Calculated properties

At the BLYP level, an Ag substitutional on Mg (AgMg) in GaMgO4Sc (R3m) (1 out of 4) shows a net spin magnetisation per cell of 1 μ_B and a largest atomic spin magnetic moment of 0.390 μ_B.

At the DFT-PBEsol level, a Cd substitutional on Si (CdSi) in β-trisilicon tetranitride (1 out of 18) (remark: doubtful: the moment doesn't fit the electron count, so bands are partly filled on this k-mesh) shows a net spin magnetisation per cell of 1.553 μ_B and a largest atomic spin magnetic moment of 0.316 μ_B.